Calculated properties

At the DFT-PBEsol level, ordered Cd0.4Zn0.6S0.8Se0.2 (R3m) shows a lowest ω_opt(Γ) (< 0 if imaginary) of 33.53 cm⁻¹. At the PET-MAD-S 1.6 (machine-learned potential) level, beta-Sn3N4 shows a lowest ω_opt(Γ) (< 0 if imaginary) of 41.84 cm⁻¹. According to PET-OMat-S (machine-learned potential), InGaS3 (Cm) has a lowest ω_opt(Γ) (< 0 if imaginary) of 54.18 cm⁻¹. At the PET-MAD-S 1.6 (machine-learned potential) level, Hf5NbC6 (C2/m) shows a lowest ω_opt(Γ) (< 0 if imaginary) of 117.9 cm⁻¹. According to PET-OMat-S (machine-learned potential), RuCoCu2 (P3m1) has a lowest ω_opt(Γ) (< 0 if imaginary) of 85.24 cm⁻¹. According to DFT-PBEsol, PtNiGe (Pmmn) has a lowest ω_opt(Γ) (< 0 if imaginary) of 58.47 cm⁻¹. At the DFT-PBE level, ordered Hf0.5Zr0.5NiSn (R3m) shows a lowest ω_opt(Γ) (< 0 if imaginary) of 109.5 cm⁻¹. According to PET-OMat-S (machine-learned potential), Mo2Re (Fmmm) has a lowest ω_opt(Γ) (< 0 if imaginary) of 95.73 cm⁻¹.